Calculated properties

DFT (LDA) predicts that monoclinic Ag2Al2SeS3 (C2, monoclinic) has a formation energy of -0.8 eV per atom.
DFT-PBEsol gives cubic Cs4Sn3PbF12 (Im-3m, cubic) a formation energy of -2.5 eV per atom.
r2SCAN+rVV10 predicts that PbSn4Se5 (I4/mmm) (remark: doubtful: it includes the strain energy of another functional's geometry) has a formation energy of -0.5 eV per atom.
RPBE gives TiAl2 (Cmmm) (remark: doubtful: it includes the strain energy of another functional's geometry) a formation energy of -0.4 eV per atom.
DFT-PBE gives orthorhombic Hf2Ti2NbC3N2 (Imm2, orthorhombic) (remark: doubtful: it includes the strain energy of another functional's geometry) a formation energy of -1.2 eV per atom.
DFT-r2SCAN predicts that trigonal Cu2InScO4 (P-3m1, trigonal) has a formation energy of -2.0 eV per atom.
DFT (LDA) predicts that FeCoO4 (P2/m) (remark: doubtful: it includes the strain energy of another functional's geometry) has a formation energy of -1.3 eV per atom.
r2SCAN+rVV10 gives rhombohedral Ga3FeO6 (R3, rhombohedral) (remark: doubtful: it includes the strain energy of another functional's geometry) a formation energy of -2.0 eV per atom.